DFT results

the gas-phase dissociative ionization e⁻ + SO2F2 → SO2F⁺ + F + 2 e⁻ by r²SCAN-D4//ωB97X-D3(BJ) (remark: not checked against measurements) → 0 K thermochemical threshold energy 15.07 eV
first transition state along the H2SO4-mediated Si–O hydrolysis pathway of an aqueous Si(OH)3-OSiH3 cluster representing SiO2, 3 further explicit waters, etchant at 1 mol/L, its parts already together, associative path; at this point: Si-O forms and H transfer by ωB97M-V/SMD//B3LYP-D4 → Wiberg bond index (WBI) for the Si-O bond to the departing group 0.47, IAO net charge q(Si) of the central atom 1.89 e, IAO atomic charge on the departing O atom -0.90 e, WBI(Si–O, forming) 0.37
FeSi-type RuSi, Ti interstitial (Ti_i) by DD-RSH-CAM (remark: a lower state may be missing; the guest may have taken a host atom's site; a further charge may be stable; this method missed its lab check) → max. stable charge state q 2 e
surface reaction between CoCl2* and Si(CH3)3* giving CoCl* and SiCl(CH3)3* on cobalt (0001) by rev-vdW-DF2 (remark: this method puts whole depositions too far uphill) → ΔEr (each adsorbed species calculated separately) 0.84 eV
CoSi2 [Fm-3m], randomly placed Si atoms on Co sites, 2.9 per 100 lattice sites, or 9% of the Co sites, atoms at rest, averaged over directions by r²SCAN + Kubo-Greenwood on PBEsol geometries (remark: not checked against measurements) → ρ0 23.0 micro-ohm cm, residual electrical resistivity normalized by defect concentration 7.9 μΩ cm per % of sites
InGaZnO4 (amorphous, quench rate = 3 K/ps), Ga atom (bonded to 4 O; 2.54 Å from the defect) at interstitial H (charge -1; as a hydroxyl; nearest metals Zn at 2.4 Å, Ga at 2.5 Å, In at 2.6 Å, In at 2.7 Å and Zn at 3.0 Å) by r²SCAN (remark: not checked against measurements; a learned potential made the glass; it may ionize in a larger cell; metals trap two of the electrons, and in HSE06 such forms are almost never as stable as charge +1; includes a lasting rearrangement of the glass; without the cell's charged background, about 0.2 eV higher per unit of positive charge; with the core hole its sign may differ) → initial-state gallium 1s core-electron binding energy minus its mean value in the film without defects 0.80 eV, ΔEB(Ga 1s, initial state) with respect to the same site in the defect-free cell 0.39 eV
α-quartz SiO2 [P3221], F on O's site, charge +1 by r²SCAN → Bader charge of one O atom 3.6 Å from the defect center -1.61 e
HBr adsorbate on a clean RuAl(110) substrate, not dissociated, surface concentration 1.00E14 cm-2 by r²SCAN+rVV10 (remark: at best metastable, as a reacted form is lower in r2SCAN+rVV10) → distortion energy of the surface on adsorption 0.04 eV, adsorbate deformation energy 0.00 eV, adsorbate-surface interaction energy E_int at the adsorbed geometry -0.65 eV, dispersion component of the adsorption energy from the nonlocal correlation functional -0.19 eV, ΔE_ZPE on adsorption 0.03 eV, harmonic wavenumber of the highest-frequency adsorbate mode 2451 cm-1
SiH2 adsorbate on the clean (110) surface of molybdenum, not dissociated, surface concentration 0.89E14 cm-2 by r²SCAN+rVV10 (remark: at best metastable, as a reacted form is lower in r2SCAN+rVV10) → net Bader charge of the adsorbate -0.51 e, ΔΦ -0.05 eV
Si-I, substitutional Ag atom (Ag_Si), overall spin moment 2 μB when the defect charge is +1, 1 μB when it is 0 by HISS (remark: the spin is unsure; such values missed their lab check) → classical (Franck-Condon) emission energy for radiative electron capture at charge +1 0.93 eV, vertical photoionization energy for electron emission from charge state 0 1.15 eV, vertical emission energy for radiative capture of a hole by the defect in charge state 0 0.27 eV, vertical absorption energy for exciting a valence band electron to the defect at charge +1 0.49 eV
the gas-phase dissociative ionization e⁻ + GaH3(CO) → GaH3⁺ (as loosely held pieces) + CO + 2 e⁻ by CCSD(T)//ωB97X-D3(BJ) (remark: not checked against measurements) → 0 K thermochemical threshold energy 10.57 eV
amorphous In-Ga-Zn oxide (In:Ga:Zn = 4:1:1), O atom (bonded to 2 In and 1 Zn; 3.66 Å from the defect) at interstitial H (charge -1; as a hydroxyl; nearest metals Ga at 2.4 Å, In at 2.6 Å, In at 2.7 Å, In at 2.8 Å and In at 3.2 Å) by HSE06 on r²SCAN geometries (remark: such values missed their lab check; a learned potential made the glass; metals trap two of the electrons, and in HSE06 such forms are almost never as stable as charge +1; includes a lasting rearrangement of the glass) → ¹⁷O NMR quadrupolar coupling parameter C_Q 4.16 MHz
zinc blende GaP, H-on-P substitution (H_P) by G0W0 from r²SCAN + r²SCAN relaxation energies (remark: not converged with the cell's size; not checked against measurements) → (+2/0) CTL above the VBM 0.86 eV
CH2CCH(ads) → CH2C(ads) + CH(ads) on NiSi(010) (Ni–Si termination, axis order b < a < c) by harmonic transition-state theory on r²SCAN+rVV10//rev-vdW-DF2 (remark: the same calculation in rev-vdW-DF2 missed its lab check on barriers) → log10 k_fwd (s⁻¹) at 200 °C -6.2, log10 k_fwd (s⁻¹) at 300 °C -2.8, log10 k_fwd (s⁻¹) at 400 °C -0.3, common logarithm of the rate constant of the back reaction in s⁻¹ per site, at 300 °C and unit coverages -3.6
β-MoGe2 [I4/mmm], r2SCAN lattice parameters and atomic positions by r²SCAN with spin–orbit coupling + Boltzmann transport with a constant mean free path (remark: not checked against measurements) → transverse Lorentz-force magnetoresistance Δρ/ρ (mean over three axes, B × MFP = 100 T nm) 0.91 %, transverse Lorentz-force magnetoresistance Δρ/ρ (mean over three axes, B × MFP = 1000 T nm) 40 %, three-axis-averaged longitudinal orbital magnetoresistance at Bλ = 100 T·nm 0.11 %, three-axis-averaged longitudinal orbital magnetoresistance at Bλ = 1000 T·nm 1.2 %
IrAl [Pm-3m], unsupported Ø 1.56 nm nanowire with [111] axial orientation, made, 74 atoms/cell, cell formula Al37Ir37 by r²SCAN → density of states at the Fermi level 0.383 states/(eV atom)